First-principles data

| Compound | Symmetry | Method | Result |
|---|---|---|---|
| MgHgZn$_{2}$Se$_{2}$S$_{2}$ | No. 8 | PBEsol | bulk modulus 60 GPa |
| Ni$_{2}$PtAg$_{5}$ intermetallic | No. 65 | SevenNet-l3i5 (machine-learned potential) | shear modulus (Hill average) 40.79 GPa; Young's modulus (Hill average) 111.6 GPa; highest zone-centre vibration of the computed cell 208.2 cm⁻¹; energy of mixing from Pt3Ag5 and Ni3Ag5 in the Cmmm structure -10.92 meV/atom; Poisson's ratio (Hill average) 0.368; longitudinal speed of sound in a polycrystal 4.192 km/s |